- Pd9PtCu2 (space group P4/mmm): r2SCAN average spin moment m_s per Pt site including the moments it induces 0.27 μB
- La4GeSb2 (space group I-42d): r2SCAN average spin moment m_s per La site including the moments it induces 0.35 μB
- Ti4NbNi (space group P4/mmm): r2SCAN average spin moment m_s per Ni site including the moments it induces 0.33 μB
- K4NaCd3F12 (space group Im-3m): r2SCAN average spin moment m_s per Cd site including the moments it induces 0.13 μB
- Zr2Co3Zn (space group R-3m): r2SCAN average spin moment m_s per Co site including the moments it induces 1.23 μB
- Ni2GeSe3 (space group Imm2): r2SCAN average spin moment m_s per Ni site including the moments it induces 0.49 μB
- CuNi3O6 (space group Cmmm): r2SCAN average spin moment m_s per Cu site including the moments it induces 1.06 μB